Computed values

Task: estimate the rev-vdW-DF2 result for the reaction HCOOH* → COOH* + H* on Rh(111) precovered with 1.3 (Cp) per nm² (1.57 nm² cell).
Answer: C-H distance in the transition state (breaking bond) 1.16 Å, magnitude of the transition state's imaginary frequency (rigid slab) 257 cm-1, net Bader charge on the adsorbate in the transition state -0.31 e and zero-point correction to the forward barrier -0.07 eV

Task: estimate the binary-encounter-Bethe (BEB) theory on G0W0 levels//ωB97X-D3(BJ) result for gaseous VCl3(NMe2) (name: trichloro(dimethylamido)vanadium) (remark: not checked against measurements).
Answer: total electron-impact ionization cross section at 10 eV 0.0380 Å², total electron-impact ionization cross section at 12 eV 0.481 Å², total electron-impact ionization cross section at 15 eV 3.14 Å², total electron-impact ionization cross section at 20 eV 8.17 Å², total electron-impact ionization cross section at 30 eV 15.2 Å² and total electron-impact ionization cross section at 50 eV 20.8 Å²

Q: What does RPBE//rev-vdW-DF2 give for the reaction Ru(cymene)(tmm)* → Ru(cyclo[C(CH(CH3)2)CHCHC(CH2)CHCH])(tmm)* + H* on Ru(0001) precovered with 5.0 O per nm² (1.59 nm² cell, cymene: p-cymene, tmm: trimethylenemethane) (remark: the reactant is unbound in this method, so this means little)?
A: The activation barrier from the adsorbed reactant is 0.62 eV.

Task: estimate the HSE06 on r2SCAN+rVV10 geometries result for monoclinic (P21/c) HfO2 with La on 12.5% of the cation sites and compensating vacancies on 3.12% of the O sites (clamped to the polar phase's (001) plane at +2% biaxial strain, in its own lowest orientation, one quasi-random Hf28La4O62 cell) (remark: not checked against measurements; the polar phase is strongly distorted).
Answer: highest filled level relative to the polar Pca21 film's (aligned at the anions) 0.02 eV and lowest empty level relative to the polar Pca21 film's (aligned at the anions) -0.09 eV

Task: estimate the DFT-HSE06 result for interstitial Au (Au_{i}) in cristobalite-like germanium(IV) selenide [I-42d] (remark: a lower state may be missing; spin-orbit coupling matters here, and is left out; less sure for a partly filled d or f shell; the host's gap may be too narrow; this method missed its lab check).
Answer: transition level above valence band (+1/0) 2.08 eV and transition level below conduction band (+1/0) 0.37 eV

Task: estimate the DFT-r2SCAN result for an In atom (neighbours O at 2.02, 2.06, 2.12 and 2.13 Å; H at 2.06 Å; nearest metal Zn at 3.27 Å; 2.06 Å from the defect) at an O vacancy holding one H (charge 0; as H on metal; the missing O was bonded to 1 In, 1 Ga and 1 Zn; nearest metals Ga at 1.3 Å, Zn at 2.2 Å, In at 2.3 Å, In at 3.1 Å and Ga at 3.5 Å) in amorphous phase of InGaZnO4 (270 K/ps quench) (remark: not checked against measurements; a learned potential made the glass; it may ionize in a larger cell; this method's Ga and In couplings were 30 to 70% too small in two measured radicals; the isotropic part lacks core polarization; this form is never the stable one in HSE06).
Answer: isotropic ¹¹⁵In hyperfine coupling 280 MHz, principal ¹¹⁵In hyperfine value (smallest in size) 263 MHz, principal ¹¹⁵In hyperfine value (middle in size) 265 MHz and principal ¹¹⁵In hyperfine value (largest in size) 311 MHz

Q: What does RPBE//r2SCAN+rVV10 give for the reaction O-H* + BCl3 → O-BCl2* + HCl (first ligand exchange) on hydroxylated monoclinic-phase HfO2(-111) at 2.3 terminal plus 2.3 bridging OH per nm² (1.31 nm² cell) (remark: r2SCAN+rVV10 missed its lab check on barriers; a higher saddle may lie on the way; other bonds change too; the path ends above the lowest product, and the step's own rise may be far lower; the saddle may be that of another motion)?
A: The overall barrier (largest rise from any state to a later one, desorption included) is 0.54 eV.

Q: What does HSE06-D3(BJ)//r2SCAN+rVV10 give for the etch step (*O)2SiF2 + HF(g) + NH3(g) → (*O)SiF3 + *OH + NH3(g) (HF breaking the Si-O back bond, with NH3 as the proton's relay) on amorphous SiO2 with 4.1 OH per nm² (at a site where one Si atom starts bonded to F at 1.58, F at 1.58, O at 1.59, O at 1.61 Å, 1.45 nm² cell) (remark: r2SCAN+rVV10 missed its lab check on barriers; a barrierless path may exist; a higher saddle may lie on the way; one patch of a glass that a learned potential made; one site of one small amorphous model; the reference surface relaxed to a lower form; the saddle covers only a later part of the step; the surface is metastable, as it has a lower form)?
A: The activation barrier (from the start of the path) is 0.81 eV and the transition-state energy (relative to the separated reactants) is -1.04 eV.

Q: What does r2SCAN+rVV10 give for the reaction Si-CH3 + HBr → Si-Br + CH4 of one molecule with one Si-CH3 bond in amorphous carbon-doped silicon oxide (SiCOH) with a methyl/Si molar ratio of one third (represented by Si30C10O55H30) (at one 1.84 Å bond picked for a low transition state, with the attacked Si bonded to 3 O and 1 C, and the leaving C to 3 H and 1 Si at angles of 111°, 111° and 111° to the bond) (remark: this method missed its lab check on reaction energies; the glass is a bond-switching model)?
A: The free energy of reaction (each gas at 1 bar, with the by-product removed to the gas, 25 °C) is -0.86 eV, the free energy of reaction (each gas at 1 bar, with the by-product removed to the gas, 400 °C) is -0.81 eV and the free energy of reaction (each gas at 1 bar, with the by-product removed to the gas, 900 °C) is -0.71 eV.

Task: estimate the G0W0@ωB97X-D3(BJ)//ωB97X-D3(BJ) result for gaseous SbO2Br (name: bromodioxoantimony).
Answer: binding energy of occupied level 1 (counted from the highest, with levels of like energy grouped) 11.5 eV

Task: estimate the optB88-vdW//rev-vdW-DF2 result for the reaction HfHCp(NH)* → HfCp(NH)* + H* on Hf/N-terminated HfN(100) (remark: the same calculation in rev-vdW-DF2 missed its lab check).
Answer: activation barrier from the adsorbed reactant 1.14 eV

Q: What does DFT-r2SCAN give for Cu on Ge's site in rutile GeO2 [P42/mnm] (net spin 2 μB at charge -1 and 1 μB at charge -2) (remark: this method missed its lab check)?
A: The transition level above valence band (-1/-2) is 2.13 eV and the transition level below conduction band (-1/-2) is 0.37 eV.

Task: estimate the optB88-vdW//rev-vdW-DF2 result for the reaction Al(acac)* → Al* + acac* on Al-terminated Ni2Al3(10-11) (acac: acetylacetonate) (remark: this method puts whole depositions too far uphill).
Answer: reaction energy (each species adsorbed separately) -0.30 eV

Task: estimate the optB86b-vdW on r2SCAN geometries result for an Au dopant on a Mo site (Au_{Mo}) in MoN (molybdenum mononitride) [Pnma] (rich limits set by the pure elements or spontaneous vacancies, ignoring other compounds) (remark: not checked against measurements; the perfect host can distort, which makes this less sure).
Answer: solution energy (Mo-rich, Au from bulk Au) 4.84 eV and solution energy (N-rich, Au from bulk Au) 3.77 eV

Q: What does DD-PBE0 on HSE06 geometries give for a Zn dopant on an Al site (Zn_{Al}) in 2H-aluminium nitride (charge +1, spin 1, about Cs symmetry, nucleus: Zn with 4 N at 1.92 to 2.15 Å, part of the defect, 2.12 Å from the atom with the most spin)?
A: The quadrupole coupling eQVzz/h of ⁶⁷Zn is -43.8 MHz and the net spin on the atom (in its Voronoi cell) is 0.102 electrons.

Q: What does r2SCAN on HSE06 geometries give for a complex of a C dopant on an O site and an Y dopant on a Zr site (C_{O}–Y_{Zr}) in ordered Hf0.5Zr0.5O2 [Pc] (polar orthorhombic phase, Hf and Zr in alternate (001) planes, charge +2, spin 1/2, on the O site with 2 Hf and 2 Zr at a mean 2.19 Å, about C1 symmetry, nucleus: C with 2 O at 1.38 to 1.39 Å, 1 Hf at 2.26 Å and 2 Zr at 2.34 to 2.75 Å, part of the defect and with the most spin) (remark: in a test radical the isotropic part was over 25% off the all-electron value)?
A: The isotropic ¹³C hyperfine coupling a is 126 MHz and the axial ¹³C hyperfine coupling b (A∥ = a + 2b) is 65.6 MHz.

Task: estimate the ωB97X-D3(BJ) result for an intermediate of the gas-phase ligand exchange Cu(hfac)(cod) + AlH3 → CuH(cod) + AlH2(hfac) (singlet, with both the old and the new bonds; cod: 1,5-cyclooctadiene, hfac: hexafluoroacetylacetonate).
Answer: Al-O distance (bond that the reaction forms) 1.85 Å and Al-O Mayer bond order (bond that the reaction forms) 0.63

Q: What does harmonic transition-state theory on optB88-vdW//rev-vdW-DF2 give for the dissociation of adsorbed CH3OH to adsorbed CH3 and OH on the Mo(110) surface with CH2CHCH2 preadsorbed at a coverage of 2.7 nm⁻² (1.12 nm² cell) (remark: the same calculation in rev-vdW-DF2 missed its lab check on clean surfaces' barriers; any barrier to entering the layer is left out; only an estimate, as no saddle converged)?
A: The log10 of the reaction probability per collision from the gas (300 °C, if the layer doesn't block it) is -2.6.

Q: What does transition-state theory on rev-vdW-DF2//r2SCAN+rVV10 give for the reaction Ge2H5* → GeH2* + GeH3* (decomposition of an adsorbed fragment; the group's GeH3 moves to a surface Ge atom that is three or more bonds from its site, and its Ge atom bonds to a surface Ge atom that is bonded to its site) at the two atoms of one dimer (Ge-Ge2H5 and Ge-H) on otherwise clean 1 ML Ge/Si(001)-(2×1) (2.36 nm² cell) (remark: r2SCAN+rVV10 missed its lab check on barriers; a lower path may exist; other bonds change too; the reference surface relaxed to a lower form)?
A: The log10 of the rate constant of crossing the barrier in s⁻¹ (400 °C) is -1.2 and the log10 of the rate constant of crossing the barrier in s⁻¹ (600 °C) is 2.3.

Task: estimate the optB88-vdW//rev-vdW-DF2 result for the formation of TaNI3* and HI* from TaNI4* and H* on the nitrogen-terminated (10-11) facet of ε-TaN (remark: this method puts whole depositions too far uphill).
Answer: reaction energy (each species adsorbed separately) 1.17 eV

Task: estimate the r2SCAN+rVV10 result for the ligand transfer F* + B(CH3)3 → CH3* + BF(CH3)2, which hands CH3 to a top Al atom (originally bonded to 6 F) on α-AlF3(01-12) at its sixfold-coordinated site (1.92 nm² cell) (remark: not checked against measurements).
Answer: energy of the most strongly bound state found (relative to the separated reactants) -0.99 eV and reaction energy (from the most strongly bound state found to the separated products) 1.51 eV

Q: What does r2SCAN + transition-state theory with r2SCAN vibrations give for WSi2 (tungsten silicide) [I4/mmm] (0.2 at.% excess W) (remark: this method missed its lab check on diffusion in compounds; may not be converged with the cell's size; a lower path may exist)?
A: The Arrhenius activation energy at 300 °C of the net-transport (not tracer) diffusivity of Si (along c) is 1.95 eV, the log10 of the net-transport (not tracer) diffusivity of Si in cm²/s at 100 °C (along c) is -28.6, the log10 of the net-transport (not tracer) diffusivity of Si in cm²/s at 300 °C (along c) is -19.4, the log10 of the net-transport (not tracer) diffusivity of Si in cm²/s at 400 °C (along c) is -16.9, the prefactor of the net-transport (not tracer) diffusivity of Si (along c) is 0.005 cm²/s and the activation volume of the net-transport (not tracer) diffusivity of Si (along c) is 0.87 atomic volumes.

Task: estimate the r2SCAN+rVV10 result for the ligand transfer F* + SnCl4 → Cl* + SnFCl3, which hands Cl to a top Sc atom (originally bonded to 5 F) on fivefold site of ScF3(100) (1.62 nm² cell) (remark: this method missed its lab check on barriers; no saddle was found).
Answer: activation barrier (from the adsorbed state) 2.04 eV and overall barrier (largest rise from any state to a later one, desorption included) 2.04 eV

Task: estimate the DD-RSH-CAM result for Sn on La's site in cubic La2O3 [Ia-3] (on the 8a site with 6 O neighbours at a mean 2.45 Å) (remark: this method missed its lab check).
Answer: highest stable charge 1 e and lowest stable charge -3 e